Simulation summary

rev-vdW-DF2//r2SCAN+rVV10 run on amorphous Si₃N₄ substrate covered with NH₂ at 4.3 per nm² and NH at 4.3 per nm², etch step (*N)2SiF2 + HF(g) + H2O(g) → (*N)SiF3 + *NH + H2O(g) (HF breaking the Si-N back bond, with H2O as the proton's relay; once the site has reacted with 1 HF), Si center, neighbors before reaction F (1.59 Å), F (1.61 Å), N (1.73 Å) and N (1.75 Å), scission of the 1.73 Å bond, 1.16 nm² cell (remark: not checked against measurements; its edge-sharing tetrahedra may be unusually reactive; one patch of a glass that a learned potential made; one site of one small amorphous model; the surface is metastable, as it has a lower form) finished: ΔE_rxn with reactants and products at infinite separation = -0.05 eV, energy of the adsorbed products relative to the separated reactants = -0.58 eV
RPBE run on Br2 adsorbed on bare C54-TiSi2(001), coverage 0.64 per nm², reacted: split into 2 × Br (on Ti), 1 Br-Br bond opened (remark: the thin slab distorts; the surface is metastable, as it has a lower form) finished: length of the shortest adsorbate-to-surface Br-Ti bond = 2.45 angstrom
transition-state theory on rev-vdW-DF2//r2SCAN+rVV10 run on bare Si(100), with buckled dimers (p(2×2)), etch step SF6(g) → 3 F (each on 1 Si) + SF3 (on 1 Si) (SF6 breaking its S-F bond), 1.18 nm² cell (remark: not checked against measurements) finished: log10 of the rate per vacant site in s⁻¹ for barrier crossing from the gas phase, 1 Torr and 25 °C = 2.8, log10 of the rate per vacant site in s⁻¹ for barrier crossing from the gas phase, 1 Torr and 250 °C = 3.0, log10 of the rate per vacant site in s⁻¹ for barrier crossing from the gas phase, 1 Torr and 600 °C = 3.3, log10 of the surface reaction rate constant in s⁻¹ at 25 °C, from the adsorbed state = 9.9, log10 of the surface reaction rate constant in s⁻¹ at 250 °C, from the adsorbed state = 11.2
PBEsol ΔSCF on r2SCAN+rVV10 geometries run on bare α-Al₂O₃ (0001) substrate, C atom (bonded to H and 2 C, and to Al of the surface) of intact adsorbed pyrrole, at a coverage of 0.73/nm² finished: C 1s core ionization energy (relative to the vacuum level of the surface with no adsorbate, calibrated using one experimental peak) = 290.35 eV